Computed values

Task: estimate the rVV10 result for lithium-site copper (Cu_Li) in ferroelectric TaLiO3 (sublattice concentration 1/14).
Answer: computed largest gap near EF 1.792 eV and computed gap between the highest occupied and lowest unoccupied levels 1.792 eV
In the lab, undoped TaLiO3 (R3c) shows a band gap of 4.7 eV.

Q: What does PET-MAD-S 1.6 (machine-learned potential) give for Pd4TiZr2Sb4 (space group No. 121)?
A: The volume per atom is 22.5 Å^3/atom.

Task: estimate the PBEsol result for PdIrSi2 (space group No. 11) (remark: without LO-TO splitting).
Answer: highest phonon wavenumber at q = 0 (without LO–TO splitting) 425 cm⁻¹

Task: estimate the r2SCAN-L result for Se substituting for O (site 7 of 9) in SrSiO3 (space group P-1) (1 in 18).
Answer: computed largest gap near EF 4.338 eV and computed gap between the highest occupied and lowest unoccupied levels 4.338 eV

Task: estimate the LDA result for a sheet of BiIn3Te6 (space group P21/m) (1 layer) (remark: doubtful: the gap is so narrow that the bands may be crossed or inverted).
Answer: computed min. direct gap 0.504 eV

Task: estimate the PBEsol result for copper-site gold (Au_Cu) in CuZr5Sb3 (space group No. 193) (sublattice concentration 1/4).
Answer: substitution energy E_sub -0.46 eV

Task: estimate the mBEEF result for a sheet of In3Ga3SeTe5 (space group Cm) (1 layer) (remark: doubtful).
Answer: CBM depth below vacuum 3.80 eV

Task: estimate the r2SCAN result for a zinc-blende CdSe(110) slab (space group No. 216) (6.5 Å thin film).
Answer: average nearest-neighbor distance 2.608 Å, separation of the film's two opposite outermost atomic planes 4.662 Å and shortest interatomic distance d_min 2.589 Å

Task: estimate the r2SCAN result for the (100) surface of Sc2V3O8 (space group C2/m) (14.9 Å film).
Answer: magnetization M 0.38 μ_B/atom

Q: What does mTASK give for Sc4CTeS (space group No. 74)?
A: The computed band gap Eg is 0.00 eV.

Task: estimate the HSE06 result for a neutral tin-site vacancy (V_Sn) (site 1 of 2) in Sn3InTi12 (space group No. 47) (cell size N_atoms = 32).
Answer: density of states within about 0.4 eV of the Fermi energy 1.148 states/eV per atom

Task: estimate the PBEsol+DMFT result for a Pd4PtMg(010) slab (space group No. 65) (11.6 Å thin film).
Answer: largest long-lived d-shell local moment in the paramagnetic state 0.077 μ_B, highest instantaneous on-site magnetic moment of the d electrons 0.652 μ_B and mass enhancement factor 1.079

Q: What does r2SCAN+rVV10+SOC give for tantalum-site zirconium (Zr_Ta) (site 1 of 3) in ordered Ta0.875Nb0.125 (space group No. 139) (x_Zr = 3.57%)?
A: The density of states within about 0.4 eV of the Fermi energy is 1.319 states/eV per atom.

Q: What does PBEsol give for a Zn3BeSeTe3(010) slab (space group No. 8) (4.1 Å thin film)?
A: The computed band gap Eg is 2.90 eV.

Q: What does HSE06 give for a neutral Mg-on-Sn antisite (site 1 of 2) in MgPb3Sn2Se6 (space group P3m1) (36-atom cell, from the pure elements) (remark: doubtful: it includes the strain energy of another functional's geometry)?
A: The E_f is -1.76 eV.

Q: What does LDA give for S substituting for P in Ga4Al2N5P (space group Cm) (1 in 6)?
A: The computed gap between the highest occupied and lowest unoccupied levels is 0.000 eV.

Q: What does HSEsol give for a HfBa2OS3(010) slab (space group No. 71) (7.5 Å thin film)?
A: The ionization potential is 4.43 eV.

Task: estimate the r2SCAN result for a neutral boron-site vacancy (V_B) (site 1 of 2) in YbBa2B2O6Cl (space group No. 11) (48 atoms per supercell, pure elements as reference) (remark: doubtful).
Answer: E_f 9.75 eV

Task: estimate the r2SCAN result for a film, in (001) orientation, of Ga2Y4N (film thickness ~15 Å, plane indexed on the ordered lattice, Sc replacing the outermost Y atoms).
Answer: density of states within about 0.2 eV of the Fermi energy 0.553 states/eV per atom

Q: What does PBE0@PBE give for an atomically thin sheet of ordered InSe0.25S0.75 (remark: doubtful)?
A: The CBM depth below vacuum is 3.84 eV.

Task: estimate the r2SCAN result for a PdScY(001) slab (space group No. 62) (8.3 Å thin film).
Answer: electron work function 2.82 eV

Q: What does PBEsol give for ilmenite-type ZnTiO3 (space group R-3)?
A: The computed largest gap near EF is 3.030 eV and the computed gap between the highest occupied and lowest unoccupied levels is 3.030 eV.
Experiment gives ZnTiO3 (R-3) a band gap of 3.1 eV.

Q: What does PBEsol give for an Y4CTe2(110) slab (space group No. 12) (10.9 Å thin film)?
A: The density of states within about 0.2 eV of the Fermi energy is 0.684 states/eV per atom.

Q: What does HSE06 give for a neutral indium-site vacancy (V_In) (site 1 of 2) in AlIn2BSb4 (space group No. 1) (32 atoms per supercell, pure elements as reference) (remark: doubtful: it includes the strain energy of another functional's geometry)?
A: The E_f is 1.86 eV.

Q: What does HSE06 give for iridium-site gold (Au_Ir) (next to 10 Ir and 2 Ti) in Ir7Ti (space group No. 225) (sublattice concentration 1/28)?
A: The density of states within about 0.4 eV of the Fermi energy is 0.519 states/eV per atom.

Task: estimate the r2SCAN result for CdCu2GeSe2S2 (space group No. 42).
Answer: ρ_calc 5.183 g/cm^3, average nearest-neighbor distance 2.342 Å, cell parameter a 7.951 Å, b-axis length 7.979 Å, c-axis length 10.79 Å and average nearest-neighbor distance around Se (CN = 4) 2.469 Å

Q: What does PBEsol give for a rutile HfO2(001) slab (9.6 Å thin film)?
A: The surface energy γ is 1.89 J/m^2.

Task: estimate the PBEsol+SOC result for an InPu(110) slab (space group No. 123) (11.0 Å thin film).
Answer: electron work function 3.74 eV

Q: What does r2SCAN give for a NiSc2As(010) slab (space group No. 38) (3.7 Å thin film)?
A: The surface energy γ is 1.59 J/m^2.

Q: What does MACE-MPA-0 (machine-learned potential) give for MoW4Nb3 (space group No. 99)?
A: The stiffness matrix element C44 is 47.45 GPa, the ν_VRH is 0.369, the longitudinal sound velocity vl (polycrystalline) is 5.263 km s⁻¹, the aggregate shear-wave velocity VS is 2.396 km s⁻¹ and the elastic Debye temperature θD is 314.0 K.

Task: estimate the HSE06 result for BaSb2P (space group C2/m).
Answer: average nearest-neighbor distance around Sb (CN = 2) 2.685 Å

Task: estimate the r2SCAN+SOC result for a neutral hydrogen interstitial (H_i) in GaBa6Sb2 (space group No. 157) (27 atoms per supercell, pure elements as reference).
Answer: E_f -1.00 eV